initially bare NbN(100), after replacing 5.2 N per nm² by 3 Cl each (0.78 nm² cell) was studied in r²SCAN+rVV10 (remark: a rebuilt layer, which a real surface needn't reach; the slab may be too thin), where its mean Bader charge before the modification (surface Nb bonded to 1 Cl of the added atoms) equals 1.69 e, its mean Bader charge after the modification (surface Nb bonded to 1 Cl of the added atoms) equals 1.72 e, its mean length of the intact back bonds to N before the modification (surface Nb bonded to 1 Cl of the added atoms) equals 2.211 Å and its mean length of the intact back bonds to N after the modification (surface Nb bonded to 1 Cl of the added atoms) equals 2.201 Å.

(111) cleavage with O occupying interstitial sites on the fracture plane in Rh [Fm-3m] (oxygen sheet concentration 4.0/nm², equivalent to 1 in every 4 primitive planar cells, neutral supercell, split at an interlayer distance of 2.19 Å) was studied in r2SCAN meta-GGA (remark: r2SCAN probably overstates the clean faces' magnetism), where its traction (at a rigid opening of 0.25 Å) equals 24.5 GPa, its traction (at a rigid opening of 0.38 Å) equals 26.5 GPa, its traction (at a rigid opening of 0.45 Å) equals 26.2 GPa, its traction (at a rigid opening of 0.65 Å) equals 22.8 GPa, its traction (at a rigid opening of 0.9 Å) equals 17.2 GPa and its traction (at a rigid opening of 1.4 Å) equals 8.19 GPa.

Within r2SCAN meta-GGA, an H atom (neighbours Ga at 1.53 Å (which has 3 O), Zn at 2.08 Å (3 O); nearest O at 2.12 and 2.71 Å) at an O vacancy with one H 3.9 Å away (charge 0; as H on metal; the missing O was bonded to 1 In, 2 Ga and 1 Zn; the metals nearest to the vacant site are In at 2.0 Å, Zn at 2.3 Å, Zn at 2.4 Å, In at 2.6 Å and Zn at 3.5 Å) in low-density non-crystalline InGaZnO₄ (mass density 5.24 g/cm³) (remark: not checked against measurements; a learned potential made the glass; it may ionize in a larger cell; this form is never the stable one in HSE06) is found to have an isotropic ¹H hyperfine coupling of 11.5 MHz, a principal ¹H hyperfine value (smallest in size) of 10.0 MHz, a principal ¹H hyperfine value (middle in size) of 10.7 MHz and a principal ¹H hyperfine value (largest in size) of 13.8 MHz.

The Li_Al–C_N pair in w-AlN (charge 0, spin 1/2, about Cs symmetry, nucleus: N with 4 Al at 1.86 to 1.88 Å, 2.79 Å from the atom with the most spin, mean of 2 alike) was studied in HSE06 hybrid DFT (remark: this charge is never the stable one), where its isotropic ¹⁴N hyperfine coupling a equals 2.31 MHz, its axial ¹⁴N hyperfine coupling b (A∥ = a + 2b) equals 1.57 MHz, its quadrupole coupling eQVzz/h of ¹⁴N equals 0.51 MHz, its field-gradient asymmetry η equals 0.73, its net spin on the atom (in its Voronoi cell) equals 0.025 electrons and its net s spin on the atom (in its PAW sphere) equals 0.001 electrons.

Ni adatom at a close-packed W(110) step was studied in transition-state theory on PBEsol with r²SCAN+rVV10's prefactor (remark: the same calculation in r2SCAN+rVV10 missed its lab check on barriers), where its rate per path of descending the step by a hop (25 °C) equals 0.0060 s⁻¹, its rate per path of descending the step by a hop (100 °C) equals 4.8 s⁻¹, its rate per path of descending the step by a hop (250 °C) equals 9600 s⁻¹ and its rate per path of descending the step by a hop (400 °C) equals 650000 s⁻¹.

An O atom (bonded to 4 Zn; 3.60 Å from the defect) at interstitial H (charge -1; as H on metal; nearest metals Zn at 1.6 Å, Ga at 1.7 Å, Ga at 3.1 Å, Zn at 3.2 Å and Zn at 3.4 Å) in amorphous oxide of Ga and Zn in the atomic ratio 1:5 was studied in r2SCAN meta-GGA (remark: such values missed their lab check; a learned potential made the glass; usually not the lowest form at this charge), where its quadrupole coupling C_Q of ¹⁷O equals -2.36 MHz and its field-gradient asymmetry η equals 0.20.

An N atom (bonded to 3 Ga at 1.90 to 1.92 Å and 1 Al at 2.06 Å; 3.3 Å from the defect's centre; 1.0 Å into the GaN from the interface at the N face (000-1) of GaN) at an N dangling bond (backed by three Ga) with S in place of the N (charge 0; 0.6 Å into the GaN from the interface at the N face (000-1) of GaN) in a stack of Al₂SiO₅/GaN(0001) stack was studied in HSE06 ΔSCF (remark: atoms' shifts narrowly missed their lab check; one small model of the interface), where its core-level N 1s binding-energy shift (relative to the same atom without the defect) equals -0.05 eV.

Within optB88-vdW//rev-vdW-DF2, the surface reaction Si₃H₈* → SiH₃SiH₂SiH₂* + H* on silicon-terminated NiSi₂(111) precovered with 1.7 PF₃/nm² (lateral cell area: 1.15 nm²) (remark: the same calculation in rev-vdW-DF2 missed its lab check on clean surfaces' barriers; only an estimate, as no saddle converged; it binds differently on the clean surface) is found to have an energy of the transition state less that on the clean surface, both relative to the gas of -0.13 eV.

a Ge dangling bond (backed by two O and one Ge) near the interface of GeO2 on Ge(001) (model 2) (1.1 Å into the amorphous GeO2 from interface 1, total charge 0, reaction: Ge-H + H2O → Ge-OH + H2) was studied in HISS (remark: one path at one site in one model; an end point may not be fully relaxed; the path dips below its end; not checked against measurements), where its energy of the final state relative to the neutral passivated site alone and H2O in the gas equals 0.42 eV.

The Zr_Si–S_O pair in quartz (SiO₂) [P3₂21] (charge +3, spin 1/2, about C1 symmetry, nucleus: Zr with 6 O at 1.88 to 2.63 Å, part of the defect, 3.82 Å from the atom with the most spin) was studied in PBEsol on HSE06 geometries (remark: the isotropic part is numerically unsure by about 3 MHz; the isotropic part lacks core polarization), where its isotropic ⁹¹Zr hyperfine coupling a equals 0.76 MHz.

the reaction Cu(CF2C(O)CHC(CF3)O)(hfac)* → Cu(hfac)* + CF2C(O)CHC(CF3)O* on Al/Cu-terminated η2-CuAl(001) (axes b < c < a) (hfac: hexafluoroacetylacetonate) was studied in harmonic transition-state theory on optB88-vdW//rev-vdW-DF2 (remark: the same calculation in rev-vdW-DF2 missed its lab check on barriers; the barrier may be too low, as DFT didn't follow the whole path), where its log10 of the forward rate constant in s⁻¹ (200 °C) equals 10.9, its log10 of the forward rate constant in s⁻¹ (300 °C) equals 11.2, its log10 of the forward rate constant in s⁻¹ (400 °C) equals 11.4 and its log10 of the backward rate constant in s⁻¹ (300 °C, per site at unit coverages) equals 2.8.

Within PBEsol on rescaled r²SCAN geometries, H bound to the Ta vacancy in Ta₅N₆ [P6₃/mcm] (lowest-energy Ta site) (remark: not checked against measurements; the real crystal is probably full of vacancies, unlike this ideal one; a site further from the vacancy may bind it more) is found to have a log10 of the vacancies per host atom needed to trap half of the H (100 °C) of -8.5, a log10 of the vacancies per host atom needed to trap half of the H (400 °C) of -5.2 and a log10 of the vacancies per host atom needed to trap half of the H (800 °C) of -3.7.